When AuCaCoSi2 in No. 119 is calculated with PBEsol, the c13 is 88.71 GPa, the c33 is 207.2 GPa, the c44 is 68.10 GPa, the maximum spin magnetic moment on a single atom is 0.941 μB, the VRH Poisson's ratio is 0.281 and the longitudinal wave velocity of the polycrystalline aggregate is 5.204 km s⁻¹.
We ran PBEsol on TlBiS2 in R3m and found that its c13 is 29.00 GPa, its c33 is 68.79 GPa, its c44 is 17.84 GPa, its VRH Poisson's ratio is 0.307, its longitudinal wave velocity of the polycrystalline aggregate is 3.014 km s⁻¹ and its transverse elastic wave velocity in the polycrystal is 1.591 km s⁻¹.
We ran rVV10 on Al2FeIr2MnTi2 in No. 115 and found that its c13 is 144.6 GPa, its c33 is 330.0 GPa, its c44 is 119.8 GPa, its maximum spin magnetic moment on a single atom is 0.957 μB, its MAE per atom (> 0 for easy axis) is -0.016 meV/atom and its E_MCA/V (easy axis positive) is -0.185 MJ/m³.
When NbNiPt2 in No. 139 (cell parameters taken from HfPt2Ni) is calculated with r²SCAN, the c13 is 166.9 GPa, the c33 is 330.2 GPa, the c44 is 114.7 GPa, the maximum spin magnetic moment on a single atom is 0.000 μB, the VRH Poisson's ratio is 0.300 and the longitudinal wave velocity of the polycrystalline aggregate is 4.811 km s⁻¹.
We ran r²SCAN on Co2Fe2Sn in No. 166 and found that its c13 is 91.12 GPa, its c33 is 269.6 GPa, its c44 is 61.51 GPa, its maximum spin magnetic moment on a single atom is 2.991 μB, its orbital moment of the most magnetic element is 0.049 μB and its VRH Poisson's ratio is 0.292.
We ran PBEsol on LiAlS2 in I-42d and found that its c13 is 42.83 GPa, its c33 is 61.34 GPa, its c44 is 32.94 GPa, its VRH Poisson's ratio is 0.312, its longitudinal wave velocity of the polycrystalline aggregate is 6.056 km s⁻¹ and its transverse elastic wave velocity in the polycrystal is 3.166 km s⁻¹.
When CdHgMg2Se4 in No. 156 is calculated with r²SCAN, the c13 is 35.13 GPa, the c33 is 80.67 GPa, the c44 is 13.46 GPa, the VRH Poisson's ratio is 0.359, the longitudinal wave velocity of the polycrystalline aggregate is 3.742 km s⁻¹ and the transverse elastic wave velocity in the polycrystal is 1.754 km s⁻¹.
When LaRbSe2 in No. 166 is calculated with PBEsol, the c13 is 21.43 GPa, the c33 is 52.57 GPa, the c44 is 20.28 GPa, the VRH Poisson's ratio is 0.260, the longitudinal wave velocity of the polycrystalline aggregate is 3.563 km s⁻¹ and the transverse elastic wave velocity in the polycrystal is 2.031 km s⁻¹.
We ran PBEsol on Fe2MgMnN in No. 123 and found that its c13 is 119.8 GPa, its c33 is 419.3 GPa, its c44 is 105.1 GPa, its maximum spin magnetic moment on a single atom is 1.432 μB, its MAE per atom (> 0 for easy axis) is -0.022 meV/atom and its E_MCA/V (easy axis positive) is -0.328 MJ/m³.
We ran PBEsol on Sr3ZnS4 in P4/mmm and found that its c13 is 25.26 GPa, its c33 is 124.8 GPa, its c44 is 24.26 GPa, its VRH Poisson's ratio is 0.254, its longitudinal wave velocity of the polycrystalline aggregate is 5.047 km s⁻¹ and its transverse elastic wave velocity in the polycrystal is 2.899 km s⁻¹.
When Bi2SSe2 in No. 160 is calculated with rev-vdW-DF2, the c13 is 21.81 GPa, the c33 is 38.55 GPa, the c44 is 23.67 GPa and the VRH Poisson's ratio is 0.244.
When Au3CsK2Sb2 in No. 166 is calculated with PBEsol, the c13 is 15.97 GPa, the c33 is 40.11 GPa, the c44 is 15.05 GPa, the median ħω of optical transitions is 2.515 eV, the VRH Poisson's ratio is 0.275 and the longitudinal wave velocity of the polycrystalline aggregate is 2.306 km s⁻¹.
When Ag3Pt in No. 139 is calculated with r²SCAN, the c13 is 124.8 GPa, the c33 is 161.4 GPa, the c44 is 60.92 GPa, the VRH Poisson's ratio is 0.370, the longitudinal wave velocity of the polycrystalline aggregate is 3.807 km s⁻¹ and the transverse elastic wave velocity in the polycrystal is 1.727 km s⁻¹.
When As2CdCuLa in No. 156 is calculated with HSE06, the c13 is 33.19 GPa, the c33 is 77.68 GPa, the c44 is 14.65 GPa and the VRH Poisson's ratio is 0.296.